Zr at the Σ13 (510)[001] symmetric tilt grain boundary in bcc Mo, area per solute atom of 0.76 nm²; DFT-r2SCAN (remark: not checked against measurements); surface binding energy of the solute relative to a substitutional site in bulk Mo, negative for binding, at the most stable site on either fracture surface -1.33 eV